First-principles data

Within PET-OMAD-S (machine-learned potential), substitutional P on the S site in TaMoS2Se2 (P-6m2) (substitution level 1/8) (remark: doubtful: it includes the strain energy of another functional's geometry) is found to have a substitution energy of 1.26 eV.
Substitutional Sr on the Ba site in cubic barium stannate (Pm-3m) (substitution level 1/7) was studied in DFT (PBEsol), where its substitution energy equals 0.04 eV.
Substitutional Sb on the Si site (next to 4 Ge, 3 Nb, 1 Si and 2 W) in NbWGeSi3 (Pm) (substitution level 1/12) was studied in DFT (PBE) (remark: doubtful: it includes the strain energy of another functional's geometry), where its substitution energy equals 1.74 eV.
Substitutional O on the N site in ZrNbN2 (P-6m2) (substitution level 1/18) was studied in r2SCAN meta-GGA, where its substitution energy equals -1.40 eV.
P substituting for As (site 1 of 4) in GaAl5As6 (Pmm2) (1 in 12) was studied in r2SCAN meta-GGA, where its substitution energy equals -0.17 eV.
Within SevenNet-l3i5 (machine-learned potential), substitutional Ti on the La site in lanthanum copper oxyselenide (P4/nmm) (substitution level 1/8) is found to have a substitution energy of 2.46 eV.
Cl substituting for Te (site 2 of 6) in a sheet of BiSb3Te6 (1 in 12) was studied in r2SCAN meta-GGA (remark: doubtful: it includes the strain energy of another functional's geometry), where its substitution energy equals -0.13 eV.
Within PET-OMat-S (machine-learned potential), Ge substituting for B in Li3BN2 (P42/mnm) (1 in 4) is found to have a substitution energy of 4.26 eV.
Substitutional I on the Se site in Cd2Hg2SeTe3 (P3m1) (substitution level 1/4) was studied in DFT-LDA (remark: doubtful: it includes the strain energy of another functional's geometry), where its substitution energy equals -0.23 eV.
Within WC, substitutional Cd on the Al site in AlIn3N4 (P-43m) (substitution level 1/4) (remark: doubtful: it includes the strain energy of another functional's geometry) is found to have a substitution energy of 4.90 eV.
Within DFT (PBEsol), substitutional Cd on the Mg site in MgHfB4 (Pmmm) (substitution level 1/4) is found to have a substitution energy of 2.32 eV.
Substitutional In on the Zr site in HfZrSe3Te (Pm) (substitution level 1/4) was studied in r²SCAN+D3(BJ), where its substitution energy equals 3.51 eV.
Substitutional Ga on the Sn site in SnPtTe4 (P2/m) (substitution level 1/4) was studied in PET-OMAD-S (machine-learned potential) (remark: doubtful: it includes the strain energy of another functional's geometry), where its substitution energy equals -0.07 eV.
Substitutional N on the O site in cesium peroxide (Immm) (substitution level 1/16) was studied in PW91 (remark: doubtful: it includes the strain energy of another functional's geometry), where its substitution energy equals 2.65 eV.
Within PET-MAD-S 1.6 (machine-learned potential), substitutional Ge on the Si site (next to 3 Hf, 2 Si and 4 Ti) in HfTiSi2 (Pmn21) (substitution level 1/16) is found to have a substitution energy of 0.37 eV.
Substitutional Se on the Sb site in SrHfSb2 (R-3m) (substitution level 1/14) was studied in r2SCAN meta-GGA, where its substitution energy equals -1.36 eV.